HSE06 gives the hydrogen-hydrogen pair (H(i)–H(i)) in quartz (SiO2) (P3221) (net magnetization 1 μB (q = -1), 0 μB (q = -2)) (remark: one charge is never the lowest (negative U); the pair isn't bound at some charges) a trap level E_t − E_v (-/2-) of 5.75 eV and a trap depth E_c − E_t (-/2-) of 2.07 eV.
r²SCAN predicts that an O atom (bonded to 3 In; to 4 In without the defect; 3.07 Å from the defect) at an O vacancy holding one H (charge -1; as H on metal; the missing O was bonded to 3 In; nearest metals In at 2.1 Å, In at 2.4 Å, In at 2.5 Å, In at 3.2 Å and In at 3.6 Å) in amorphous In2O3 (remark: such values missed their lab check; a learned potential made the glass; it may ionize in a larger cell; metals trap two of the electrons, and in HSE06 such forms are almost never as stable as charge +1; includes a lasting rearrangement of the glass) has a nuclear quadrupole coupling constant C_Q of ¹⁷O of 5.50 MHz and an electric-field-gradient (EFG) asymmetry η of 0.83.
r²SCAN predicts that a Zn atom (bonded to 4 O; 3.51 Å from the defect) at interstitial H (charge -1; as H on metal; nearest metals Ga at 1.6 Å, Zn at 2.3 Å, Zn at 2.5 Å, In at 3.1 Å and Ga at 3.1 Å) in amorphous InGaZnO4 (cooled at 270 K/ps) (remark: such values missed their lab check; a learned potential made the glass; usually not the lowest form at this charge) has a QCC C_Q for Zn-67 of 19.1 MHz and an electric-field-gradient (EFG) asymmetry η of 0.38.
r²SCAN-D4//ωB97X-D3(BJ) predicts that the dipolar dissociation (DD) channel e⁻ + HCOOH → [OH]⁻ + [HCO]⁺ + e⁻ (gas phase) (parent molecule: formic acid) (remark: not checked against measurements) has a thermochemical threshold E_th(0 K) of 11.37 eV.
HSE06 on r²SCAN geometries gives a Zn atom (bonded to 3 O at 1.89 to 1.98 Å) in amorphous In-Ga-Zn oxide (In:Ga:Zn = 4:2:3) (defect-free, quenched sample 3) (remark: such values missed their lab check; a learned potential made the glass) a QCC C_Q for Zn-67 of 48.5 MHz.
harmonic transition-state theory on rev-vdW-DF2 predicts that the conversion of Ta(NH3)Cl4* to Ta(HCl)(NH2)Cl3* on N-terminated ε-TaN(10-11) (remark: this method missed its lab check on barriers; only an estimate, as no saddle converged; further bonds break past the saddle) has a log10 k_fwd (s⁻¹) at 200 °C of -4.1, a log10 k_fwd (s⁻¹) at 300 °C of -0.9, a log10 k_fwd (s⁻¹) at 400 °C of 1.4 and a 300 °C reverse rate constant, log10(k/s⁻¹) of 6.2.
RPBE//r²SCAN+rVV10 gives the reaction SiH4(g) → SiH3* + H* (dissociative adsorption) at two neighbouring top atoms (bare C and bare C) on 4H-SiC(000-1) with H on all other sites (in-plane supercell area 0.98 nm²) (remark: not checked against measurements) an adsorption energy of the reactant before it reacts (negative values mean binding) of 0.14 eV and an overall reaction energy, from the separated reactants to the product of -3.65 eV.
PBEsol + non-self-consistent spin-orbit coupling on rescaled r²SCAN geometries predicts that a free-standing 4.04 nm thick (100) film of Ir (Fm-3m) (21 atomic layers, 300 K, current along [001]) (remark: not checked against measurements; a lower magnetic state may have been missed) has a ballistic electrical conductance per unit width with a rigid -0.2 eV shift of the Fermi level of 81.4 G₀/nm, a ballistic electrical conductance per unit width with a rigid -0.1 eV shift of the Fermi level of 82.8 G₀/nm, a ballistic electrical conductance per unit width with a rigid +0.1 eV shift of the Fermi level of 83.4 G₀/nm and a ballistic electrical conductance per unit width with a rigid +0.2 eV shift of the Fermi level of 83.3 G₀/nm.
optB88-vdW//rev-vdW-DF2 gives the reaction Ru(CH2CHCHCH2)(PhEt)(g) + 2 N2H4(g) → Ru(s) + PhEt(g) + 4 HCN(g) + 5 H2(g) (PhEt: ethylbenzene) (remark: this method missed its lab check, putting depositions too far uphill) an electronic energy change of the reaction, ΔE of 3.01 eV, a Gibbs free energy of reaction at 200 °C and 1 bar partial pressure of each gas of -3.08 eV, a Gibbs free energy of reaction at 300 °C and 1 bar partial pressure of each gas of -4.07 eV and a Gibbs free energy of reaction at 400 °C and 1 bar partial pressure of each gas of -5.08 eV.
PBEsol predicts that rock salt ZnO with uncompensated vacancies on 6.25% of the O sites (fully relaxed Zn48O45 supercell) (remark: the same calculation in r2SCAN+rVV10 missed its lab check; an electronic state is unsure) has a total energy relative to the wurtzite structure of 247.9 meV per formula unit.
HSE06-D3(BJ)//r²SCAN+rVV10 with a ωB97M-V cluster correction gives the reaction SnCl4(g) + H* → SnCl3* + HCl(g) (exchange with a surface group; the two bonds swap partners) at a surface Si atom on H-covered Si(110) (1.25 nm² cell) (remark: not checked against measurements) a forward reaction barrier from the adsorbed state of 2.20 eV, a TS energy vs. separated reactants of 1.76 eV, a reverse barrier from the adsorbed products of 2.19 eV and an E_a,overall incl. desorption (largest energy increase from any state to a later one) of 2.20 eV.
transition-state theory on PBEsol with r²SCAN+rVV10's prefactor gives Rh/Cu(100), single adatom at a close-packed step (remark: the same calculation in r2SCAN+rVV10 missed its lab check on barriers; the adatom is metastable, as it's lower once it enters or rearranges the surface) an adatom jump rate per path on the terrace at 25 °C of 0.00014 s⁻¹, an adatom jump rate per path on the terrace at 100 °C of 0.28 s⁻¹, an adatom jump rate per path on the terrace at 250 °C of 1600 s⁻¹ and an adatom jump rate per path on the terrace at 400 °C of 200000 s⁻¹.
HSE06-D3(BJ)//r²SCAN+rVV10 predicts that the etch step (*Ge)2(*SiH)GeH + NF2(g) → (*Ge)2(*SiH)Ge• + NHF2(g) (NF2• taking H) on (2×1)-reconstructed Si0.5Ge0.5(100) surface with each dimer atom terminated by one hydrogen atom (A_cell = 1.22 nm²) (remark: this method missed its lab check on barriers; one random arrangement of the alloy; semilocal DFT tends to lower or remove radicals' barriers) has a ΔE‡ relative to the adsorbed reactants of 0.37 eV, an E_TS (relative to separated reactants) of 0.26 eV, a reverse barrier from the adsorbed products of 0.64 eV and an effective activation energy E_a,eff (largest rise from any state to any subsequent state, desorption included) of 0.37 eV.
harmonic transition-state theory on optB88-vdW//rev-vdW-DF2 gives *CCHC(C)O + *O → *CCC(C)O + *OH on Mo(110) (remark: the same calculation in rev-vdW-DF2 missed its lab check on barriers) a common logarithm of the rate constant of the forward reaction in s⁻¹ per site, at 200 °C and unit coverages of -8.9, a common logarithm of the rate constant of the forward reaction in s⁻¹ per site, at 300 °C and unit coverages of -5.1, a common logarithm of the rate constant of the forward reaction in s⁻¹ per site, at 400 °C and unit coverages of -2.3 and a log10 of the reverse reaction rate per site in s⁻¹ at unit coverages and 300 °C of 5.6.
optB88-vdW//rev-vdW-DF2 predicts that NH2_ad → NH_ad + H_ad on δ-Ni2Si (100) (Ni-terminated, axes b < a < c) (remark: the same calculation in rev-vdW-DF2 missed its lab check) has an activation energy from the adsorbed reactant of 1.57 eV.
B2GP-PLYP-D3(BJ)//ωB97X-D3(BJ) predicts that the gas-phase dissociative ionization e⁻ + AgCl(PMe3) → AgCl⁺ + PMe3 + 2 e⁻ (remark: not checked against measurements) has a thermochemical threshold E_th(0 K) of 11.86 eV.
transition-state theory on rev-vdW-DF2//r²SCAN+rVV10 predicts that the reaction RuCp2 → C10H9Ru* + H* (by C-H scission, on the surface's metal atoms; RuCp2 = bis(cyclopentadienyl)ruthenium) at a full inhibitor layer of 3-hexyne (bound by hexyne → C6H9* + ½ H2; 2.8 per nm²) on TiN (100), bare (at a gas pressure of 10 Pa, in a 1.78 nm² simulation cell) (remark: not checked against measurements; a higher saddle may lie on the way; an unconfirmed saddle; assumes that the H is carried off; its electronic state is in doubt; with estimated vibrations) has a log₁₀ of the net reaction rate per surface site (s⁻¹) at 150 °C, side reactions ignored of -27.7, a log₁₀ of the net reaction rate per surface site (s⁻¹) at 250 °C, side reactions ignored of -22.3 and a log₁₀ of the net reaction rate per surface site (s⁻¹) at 350 °C, side reactions ignored of -18.7.
PBEsol+SOC + Landauer transport gives the junction of (110)-oriented bcc Ta with (111)-oriented fcc Ir (bottom layer named first, 5:6 surface-cell coincidence, residual strain ≤ 0.6%, close-packed rows at 19° to those of the preceding crystal) (remark: the same calculation in r2SCAN missed its lab check; an idealized interface) an area-normalized resistance of 0.784 fΩ m², a mean electron reflection probability for incidence from the lower Ta of 57.4 %, an average electron reflection coefficient, incident from the top Ir of 58.8 % and an areal Landauer conductance of 0.7413 ×10¹⁵ S/m².
transition-state theory on r²SCAN+rVV10 gives the reaction O-H* + SiH3Cl → O-SiH3* + HCl on amorphous Si2N2O with surface coverages of 1.7 nm⁻² for NH2, 3.4 nm⁻² for OH and 3.4 nm⁻² for NH (at a gas pressure of 10 Pa, in a 1.18 nm² simulation cell) (remark: this method missed its lab check on sticking probabilities; its edge-sharing tetrahedra may be unusually reactive; one patch of a glass that a learned potential made; the slab has a lower form; with estimated vibrations) an Arrhenius activation energy of the reaction from the adsorbed state at 250 °C of 0.65 eV, a log10(A / s⁻¹) for the reaction from the adsorbed state at 250 °C of 11.8, a decadic logarithm of the rate coefficient in s⁻¹ for reaction out of the adsorbed state at 250 °C of 5.5, a log10 k_r (reverse reaction, k_r in s⁻¹) at 250 °C of 6.4 and a log10 of the probability of reaction per gas-surface collision at 250 °C of -7.0.
transition-state theory on rev-vdW-DF2//r²SCAN+rVV10 gives the reaction O-H* + Hf(NMe2)4 → O-Hf(NMe2)3* + HNMe2 (Hf(NMe2)4 = tetrakis(dimethylamido)hafnium) at a full inhibitor layer of chlorotrimethylsilane (bound by SiMe3Cl + H* → SiC3H9* + HCl; 2.5 per nm²), less one molecule per cell, on OH-terminated amorphous HfO2 (6.7 OH nm⁻²) (at a gas pressure of 10 Pa, in a 1.19 nm² simulation cell) (remark: not checked against measurements; from a constrained structure, not a true saddle; one patch of a glass that a learned potential made; with estimated vibrations) a log₁₀ of the net reaction rate per surface site (s⁻¹) at 150 °C, side reactions ignored of 1.0, a log₁₀ of the net reaction rate per surface site (s⁻¹) at 250 °C, side reactions ignored of -0.2 and a log₁₀ of the net reaction rate per surface site (s⁻¹) at 350 °C, side reactions ignored of -1.0.
LC-ωPBE-D3(BJ)/SMD//B3LYP-D4 gives the aqueous cleavage of the Si-N bond of Si(NH2)2(OH)-NHSiH3 (a cluster model of silicon nitride) by OH⁻ (1 further explicit water, etchant at 1 mol/L, associative path) (remark: this method missed its lab check; with so few waters the separated reactants lie too high, so the etchant seems too reactive) a free energy of the pre-reaction complex with respect to the isolated reactants at 25 °C of -3.1 kJ mol⁻¹, a relative Gibbs energy of TS1 (Si-O formation, 25 °C, separated reactants taken as zero) of 48.0 kJ mol⁻¹, a ΔG(INT) vs. separated reactants (adduct, 25 °C) of 18.3 kJ mol⁻¹, a ΔG(separated reactants → TS2) for Si–N bond cleavage with 2 transfers of H at 25 °C of 44.3 kJ mol⁻¹ and a Gibbs free energy change from the separated reactants to the product complex at 25 °C of -24.5 kJ mol⁻¹.
r²SCAN with HSE06 band edges gives a tantalum-on-zirconium substitution (Ta(Zr)) in ferroelectric orthorhombic ZrO2 (remark: spin-orbit coupling matters here, and is left out; less sure for a partly filled d or f shell; the host's gap may be too narrow; this method missed its lab check) a trap level E_t − E_v (+/0) of 4.64 eV, a trap depth E_c − E_t (+/0) of 0.86 eV, a trap level E_t − E_v (0/-) of 4.89 eV and a trap depth E_c − E_t (0/-) of 0.61 eV.
a collision-limit estimate on ωB97M-V//PBE0-D3(BJ) gives the gas-phase reaction Te(vinyl)2 → Te(vinyl) + vinyl (remark: not checked against measurements) a maximum possible log10 k∞ at 200 °C, k∞ in s⁻¹ of -9.1, a maximum possible log10 k∞ at 300 °C, k∞ in s⁻¹ of -4.2 and a maximum possible log10 k∞ at 400 °C, k∞ in s⁻¹ of -0.8.
rev-vdW-DF2 with spin-orbit coupling gives a vdW heterostructure of one WSe2 layer atop two MoSe2 layers stacked AbA CaC AbA (anion positions in capital letters, lowest plane first, strained to remove the lattice mismatch) (remark: not checked against measurements) an E_VBM(K) − E_vac (top side) of -5.083 eV, a VBM weight on layer 1 from the bottom of 0.00 %, a VBM weight on layer 2 from the bottom of 1 %, a VBM weight on layer 3 from the bottom of 99 %, an E_C − E_vac,top at 0.56 of the Γ→K path of -4.217 eV and a contribution of layer 1 from the bottom to the conduction band minimum of 29 %.
a mean-field microkinetic model on RPBE//rev-vdW-DF2 (worse than guessing on published processes) predicts that the IrAl film grown by thermal ALD from successive IrCl(CO)3, Al(CH3)3 and H2 exposures, in that order, on Al/Ir-terminated IrAl(110) (doses: 10 Pa for 2 s then 100 Pa for 10 s then 100 Pa for 10 s, with 5 s purges) (remark: this model missed its lab check; growth from the precursor alone may be false; the model has no sink for the precursor's carbon, so any that stays limits growth; saturation is unsure, as dense layers rebuild the surface; self-limited growth, off the film's composition, with solid C favoured; not yet steady) has a net Al loading per cycle at T = 100 °C of 0.00 atoms/nm² and a net Ir loading per cycle at T = 100 °C of 0.45 atoms/nm².
RPBE//PBE0-D3(BJ) predicts that the gas-phase reaction Si(CH3)3(OCH(CH2N(CH3)2)(CH3)) → CH3CHCHN(CH3)CH3 + Si(CH3)3(OH) (remark: not checked against measurements) has a ΔH_298K of reaction of -24.7 kJ mol⁻¹.
r²SCAN gives a suspended (110)-oriented film, 0.38 nm in thickness, of CoSi2 (cobalt silicide) (Fm-3m) ([1-10] transport, 2 ML slab, 300 K) (remark: not checked against measurements) a ballistic electrical conductance per unit width with a rigid -0.2 eV shift of the Fermi level of 4.91 G₀/nm, a ballistic electrical conductance per unit width with a rigid -0.1 eV shift of the Fermi level of 4.45 G₀/nm, a ballistic electrical conductance per unit width with a rigid +0.1 eV shift of the Fermi level of 3.67 G₀/nm and a ballistic electrical conductance per unit width with a rigid +0.2 eV shift of the Fermi level of 3.28 G₀/nm.
PBEsol on r²SCAN+rVV10 geometries predicts that a t-Hf0.5Zr0.5O2 (101) slab in vacuum (P42/nmc, 5 cation layers) (indexed using lattice parameters 3.6, 3.6 and 5.2 Å, alternating planes of hafnium and zirconium, uptake of 6 H2O per 45 Å² cell on each face) (remark: the same calculation in r2SCAN+rVV10 missed its lab check) has a surface energy (mean of both faces, relative to the crystal and free H2O at 0 K) of -0.9 J/m^2 and a ΔE_ads per H2O vs. the bare slab (exothermic if negative) of -0.999 eV.
optB88-vdW//rev-vdW-DF2 predicts that the surface step SiHOC(CH3)(CHC(CH3)(O))* → SiOC(CH3)(CHC(CH3)(O))* + H* on the Si-terminated NiSi2(111) surface (remark: not checked against measurements) has a ΔE of reaction with adsorbates at infinite separation of 0.13 eV.
B3LYP-D4/C-PCM predicts that the third transition state in the aqueous cleavage of the Si-O bond of Si(OH)2-O in the ring Si(OH)2O(SiH2O)3 (a cluster model of SiO2) by acid hydrolysis with H3O⁺ (3 further explicit waters, etchant at 1 mol/L, associative path; at this point: Si-O breaks and H transfer) has an internuclear distance of the scissile Si–O bond to the leaving group of 2.022 Å and a modulus of the imaginary frequency ω_i of 425 1/cm.
r²SCAN predicts that an O atom (bonded to 1 Ga and 2 Zn; 2.86 Å from the defect) at an O vacancy holding two H (charge 0; as two H on metals; the missing O was bonded to 2 In and 2 Zn; nearest metals Zn at 1.8 Å, In at 2.2 Å, In at 2.4 Å, Zn at 3.0 Å and Ga at 3.4 Å) in amorphous 1:1:2 indium-gallium-zinc oxide (remark: not checked against measurements; a learned potential made the glass; with the core hole its sign may differ) has an initial-state O 1s core-level shift (CLS) from the mean O binding energy in the defect-free film of -0.65 eV and an initial-state ΔBE(O 1s) vs. the same atom without the defect of 0.01 eV.
LC-ωPBE-D3(BJ)/SMD//B3LYP-D4 gives the splitting of the silicon model compound Si(OH)3-SiH3 at the Si-Si bond by the HF2⁻ anion in water (3 additional explicit water molecules, 1 M etchant, associative mechanism) (remark: this method missed its lab check) a Gibbs free energy barrier at 25 °C (largest rise from the reactants or any preceding minimum) of 69.6 kJ mol⁻¹ and a log10 of the pseudo-first-order Eyring rate constant per bond in s⁻¹ at 25 °C and 1 mol/L etchant of 0.6.